DFT results

Ag2CdSnS2Se2 [Fmm2], As substituting for S, 1 in 8; GGA-PBEsol; ΔE_sub: 1.34 eV
purple plague (Al2Au), Cd_Au center, site fraction 1/8; GGA-PBEsol; ΔE_sub: 2.05 eV
chalcopyrite CuInS2, Bi_S center, site fraction 1/16; SCAN+rVV10 (remark: doubtful: it includes the strain energy of another functional's geometry); ΔE_sub: 2.36 eV
CoSO4 [Pnma], P substituting for O (3-fold site), 1 in 32; HSE (remark: not the ground state; doubtful: it includes the strain energy of another functional's geometry); ΔE_sub: 6.28 eV
orthorhombic Al6Mn, W_Mn center, site fraction 1/4; r2SCAN+rVV10; ΔE_sub: 0.84 eV
tetragonal Al4Co2CuNi [P4mm, #99], Fe_Ni center, site fraction 1/4; GGA-PBEsol; ΔE_sub: 0.55 eV
hexagonal MoN [P6_3/mmc, #194], Sr_Mo center (site 1 of 2), site fraction 1/16; GGA-PBEsol; ΔE_sub: 1.85 eV
tetragonal Bi2CaPd4 [P4_2/mnm, #136], Hf_Ca center, site fraction 1/4; r2SCAN+SOC (remark: doubtful: it includes the strain energy of another functional's geometry); ΔE_sub: 1.46 eV
tetragonal Cu4Mg5Rh [P4/mmm, #123], Ag_Mg center (site 2 of 3), site fraction 1/20; SevenNet-l3i5 (machine-learned potential) (remark: doubtful: it relaxed to a cell whose proportions differ from the given one's by over 8%); ΔE_sub: 0.42 eV
tetragonal AgGaSc2 [P4/mmm, #123], Ge_Ga center, site fraction 1/8; GGA-PBEsol; ΔE_sub: -0.27 eV
hexagonal perovskite Ba5Nb4O15, Bi_Nb center (6-fold site), site fraction 1/4; optB88-vdW (remark: doubtful: it includes the strain energy of another functional's geometry); ΔE_sub: 7.71 eV
trigonal Al6Cu3Ru [P3m1, #156], Cd_Al center (site 1 of 6), site fraction 1/18; DFT-LDA (remark: doubtful: it includes the strain energy of another functional's geometry); ΔE_sub: 0.77 eV
pyrite-type GeN2 [Pa-3], Au substituting for Ge, 1 in 8; vdW-DF2 (remark: doubtful: it includes the strain energy of another functional's geometry); ΔE_sub: 3.33 eV
tetragonal Al4NiPtRu2 [P4mm, #99], In_Ru center (14-fold site), site fraction 1/8; r2SCAN+rVV10; ΔE_sub: 1.74 eV
orthorhombic Cd2S2Se3Zn3 [Imm2, #44], Ga_Zn center (next to 2 S and 2 Se), site fraction 1/9; GGA-PBEsol; ΔE_sub: 1.28 eV
In4P3Sb [Pmm2], Si substituting for In (next to 2 P and 2 Sb), 1 in 16; HSE (remark: doubtful: it includes the strain energy of another functional's geometry); ΔE_sub: 1.48 eV